α-cristobalite SiO2(101) surface with 4.9 single silanol groups/nm², reaction O-H* + In(acac)3 → O-In(acac)2* + Hacac (first ligand exchange), cell area 1.63 nm² | transition-state theory on rev-vdW-DF2//r2SCAN+rVV10 (remark: r2SCAN+rVV10 missed its lab check on barriers; a higher saddle may lie on the way; the products lie above the transition state) | log10(k/s⁻¹) from the adsorbed state at 100 °C 9.0 | log10(k/s⁻¹) from the adsorbed state at 200 °C 9.8 | log10(k/s⁻¹) from the adsorbed state at 300 °C 10.3 | log10(k/s⁻¹) from the adsorbed state at 400 °C 10.7